Computed values

formula; symmetry; system; theory; remark; result
third intermediate in the aqueous cleavage of the Si-N bond of SiF3-N(CH3)SiH3 (a cluster model of SiCN) by water (helped by H3PO4); -; "3 further explicit waters, etchant at 1 mol/L, associative path; at this point: adduct"; ωB97M-V/SMD//B3LYP-D4; -; "Si-N Wiberg bond order (bond to the leaving group) 0.45; intrinsic atomic orbital charge on the central Si 1.92 e; intrinsic atomic orbital charge on the leaving N -0.78 e"
hydroxylated α-cristobalite SiO2(101) (single silanols, 4.9 OH/nm²); -; band of the O-H stretch of OH bonded to Si (one mode per cell) at the reacting site before the step O-SiMe3* + Sn(NMe2)4 → O-Sn(NMe2)3* + SiMe3(NMe2) (earlier: SiMe3(NMe2) binds at O-H and loses NMe2 as HNMe2), slab model with a cell area of 1.6 nm²; GGA-PBEsol; not checked against measurements; infrared intensity (per cell, field normal to the surface) 30 km/mol
short-circuited Ru(0001)/Hf0.5Zr0.5O2(111)/Ru(0001) capacitor with a polar Pca2_1 film; -; 6 cation planes thick, ordered alloy, hcp Ru strained to fit the film, abrupt single-domain model, polarization counted from cubic fluorite, with Pt in place of the metal of the electrode's first plane at its top interface, polarized away from the top interface, planes counted from the interface that the polarization points away from; r²SCAN+rVV10; not checked against measurements; "mean cation Bader charge in cation plane 1 2.63 e; mean cation Bader charge in cation plane 2 2.67 e; mean cation Bader charge in cation plane 3 2.67 e; mean cation Bader charge in cation plane 4 2.67 e; mean cation Bader charge in cation plane 5 2.67 e; mean cation Bader charge in cation plane 6 2.53 e"
an extra Mg atom in hydrogenated amorphous silicon carbonitride (SiCN:H) with 21% H; -; mean over cells' lowest sites; r²SCAN; "not checked against measurements; the glass is a bond-switching model; the guest binds to a flaw of the glass in some cells; a charge between them is left out, as it didn't stay on the guest"; transition level above valence band (+2/0) 1.07 eV
indium aluminum phosphide InAlP2; P-4m2, no. 115; Ag replacing In (Ag_In); r²SCAN; this charge state isn't settled; "distance from the Ag atom to its nearest neighbour, P (charge +1) 2.48 Å; displacement of the Ag atom from the lattice site (charge +1) 0.02 Å"
diamond (C); -; Be–Sn complex (Be_C–Sn_C), charge +1, spin 1/2, about Cs symmetry, nucleus: Be with 6 C at 1.67 to 1.85 Å and 1 Sn at 2.08 Å, part of the defect, 3.55 Å from the atom with the most spin; HSE; -; "principal ⁹Be hyperfine value (smallest in size) -0.82 MHz; principal ⁹Be hyperfine value (middle in size) 1.67 MHz; principal ⁹Be hyperfine value (largest in size) 2.20 MHz"
ferroelectric orthorhombic HfO2; -; Y replacing Hf (Y_Hf), charge 0, spin 1/2, about C1 symmetry, nucleus: O with 3 Hf at 2.13 to 2.25 Å and 1 O at 2.34 Å, with the most spin; HSE; "a lower, rearranged state exists; the defect's images may have set the spin's place; the electron may be partly the host's own"; "principal ¹⁷O hyperfine value (smallest in size) 37.2 MHz; principal ¹⁷O hyperfine value (middle in size) 38.5 MHz; principal ¹⁷O hyperfine value (largest in size) -237 MHz; core-polarization part of the isotropic ¹⁷O hyperfine coupling 78.6 MHz"
dissociation of adsorbed OCFO into adsorbed CO2 and F on Ir(100); -; -; r²SCAN+rVV10//rev-vdW-DF2; not checked against measurements; reaction energy (each species adsorbed separately) 0.01 eV
amorphous Ga-Zn mixed oxide with a molar Ga-to-Zn ratio of 5:1; -; "O atom (bonded to 3 Ga; 2.90 Å from the defect) at an O vacancy with one H 2.2 Å away (charge -1; as H on metal; the missing O was bonded to 2 Ga and 1 Zn; the metals nearest to the vacant site are Ga at 1.4 Å, Ga at 1.6 Å, Zn at 2.4 Å, Ga at 2.7 Å and Zn at 3.1 Å)"; r²SCAN; "such values missed their lab check; a learned potential made the glass; metals trap two of the electrons"; "quadrupole coupling C_Q of ¹⁷O 6.38 MHz; field-gradient asymmetry η 0.62"
β-Si3N4; -; Ti–vacancy complex (Ti_Si–V_N), N site surrounded by 3 Si atoms averaging 1.73 Å away, m_tot(q = 0) = 1 μB, m_tot(q = -1) = 0 μB; DD-r²SCAN; such values missed their lab check; "emission width at 0 K (electron capture at charge 0) 0.59 eV; emission width at 0 K (hole capture at charge -1) 0.56 eV"
the reaction Si2H6* → SiH3SiH2* + H* on Mo(321) precovered with 7.2 Cl per nm²; -; 1.11 nm² cell; harmonic transition-state theory on optB88-vdW//rev-vdW-DF2; "the same calculation in rev-vdW-DF2 missed its lab check on clean surfaces' barriers; the layer rearranges into a higher form than its reference, and a lower one may exist; an adsorbate has partly split; an adsorbed state may be short-lived"; log10 of the backward rate constant in s⁻¹ (300 °C, per site at unit coverages) 1.8
a-In–Ga–Zn–O with cation ratio In:Ga:Zn = 2:1:2; -; Zn atom (bonded to 4 O at 1.92 to 2.04 Å), pristine structure from quench run 7; r²SCAN; "such values missed their lab check; a learned potential made the glass"; "quadrupole coupling C_Q of ⁶⁷Zn -7.0 MHz; field-gradient asymmetry η 0.83"
amorphous In-Ga mixed oxide with a molar In-to-Ga ratio of 2:1; -; O atom (neighbours Ga at 1.98 Å (which has 5 O), In at 2.11 Å (6 O), In at 2.16 Å (6 O), In at 2.19 Å (6 O)), pristine structure from quench run 5, 1 eV line broadening, absolute energy scale set by the measured peak of ZnO; r²SCAN with half a core hole; "such values missed their lab check; a learned potential made the glass"; "onset of the O K-edge absorption (where the cross-section reaches 0.25 Mb) 532.23 eV; centroid of the O K-edge absorption (over 528 to 548 eV) 538.78 eV; peak energy of the O K-edge absorption (1st of 3 peaks) 534.4 eV; peak energy of the O K-edge absorption (2nd of 3 peaks) 538.4 eV; peak energy of the O K-edge absorption (3rd of 3 peaks) 540.5 eV"
arsenic vacancy (V_As) in the vicinity of the HfO2/GaAs(110) interface; -; 0.9 Å from interface 1 toward the GaAs bulk, top (110) GaAs/HfO2 boundary, bonds to 3 Ga + 1 Hf; TASK; "one site in one model; a metastable level in HSE06; includes a wider rearrangement of the stack; the defect moves or rebonds away from this site; not converged with the cell's size; the same calculation in HSE06 missed its lab check"; transition level above valence band of GaAs (-1/-2) 1.08 eV
InGaZnO4 (amorphous, surface OH: 6.9 nm⁻²); -; "band of the bend of OH bonded to Ga (mixed with the bend of OH bonded to two Zn; the higher in wavenumber of 2 such; one mode per cell) at the reacting site after the step O-H* + AlMe3 → O-AlMe2* + CH4, slab model with a cell area of 1.2 nm²"; r²SCAN+rVV10; "such values missed their lab check in r2SCAN+rVV10; one small patch, and a learned potential made the glass; the product may have lower forms"; "harmonic wavenumber 933 cm-1; harmonic wavenumber with D in place of H 690 cm-1"
hexagonal 2H-MoTe2 (P63/mmc) with Mo sites 4.17% occupied by Hf (5.4×10²⁰ dopants/cm³); -; bulk, neutral dopants in a periodic supercell, pristine r2SCAN+rVV10 lattice constants, C2v site symmetry, SOC neglected; LAK on r²SCAN+rVV10 geometries; "not checked against measurements; another form is close in energy, and other methods may prefer it"; "energy of the conduction valley at K relative to the band edge (undoped host) 0.172 eV; change on doping in the energy of the conduction valley at K relative to the band edge 0.011 eV; depth of the valence valley at K below the valence band edge (undoped host) 0.025 eV; change on doping in the depth of the valence valley at K below the valence band edge -0.041 eV"